Formula  Space group  System  Theory  Remark  Result
cubic BaSrZrGeO6  F-43m  -  DFT-r2SCAN  -  CBM effective mass 1.01 m₀
Mo2S3Se  P21/m  -  DFT-HSE06  -  computed smallest valence-to-conduction band gap at the same k-point 1.884 eV
CoCu  P63/mmc  -  SevenNet-0 (machine-learned potential)  without LO-TO splitting  highest phonon wavenumber at q = 0 (without LO–TO splitting) 248 cm⁻¹
10H-carborundum  P3m1  uniaxial [1-100] strain of +3.6%, laterally clamped  DFT-r2SCAN  -  ⟨dNN⟩ 1.897 Å; minimum first-shell distance around Si 1.894 Å; longest Si bond length in the first coordination shell 1.932 Å